Simulation summary

According to RPBE, RuCu3 (space group R-3m) (remark: doubtful: it includes the strain energy of another functional's geometry) has a formation energy of 0.2 eV atom⁻¹.

According to PBE+D3, BiSbTe2 (space group P3m1) (remark: doubtful: it includes the strain energy of another functional's geometry) has a formation energy of -0.2 eV atom⁻¹.

At the AM05 level, Rh3Cu (space group Pmmm) shows a formation energy of 0.1 eV atom⁻¹.

According to PET-OMAD-S+D3(BJ) (machine-learned potential), SbBiSe2Te (space group R3m) has a formation energy of -0.3 eV atom⁻¹.